DFT-HSE06 gives the Sr-Ta pair (Sr_Hf–Ta_Hf) in polar orthorhombic hafnium oxide in Pca21, No. 29 (charge -2, spin 1/2, about C1 symmetry, nucleus: Hf with 7 O at 2.04 to 2.24 Å, 3.44 Å from the atom with the most spin) (remark: hardly checked against measurements for such a metal; the electron may be partly the host's own; the isotropic part lacks core polarization) an isotropic hyperfine coupling constant of ¹⁷⁷Hf of 15.4 MHz and a ¹⁷⁷Hf anisotropic hyperfine parameter b (A∥ = a + 2b) of -0.31 MHz.